DFT results

orthorhombic SrCoN (space group #63) | r²SCAN | shear modulus 32 GPa | Young's modulus 82 GPa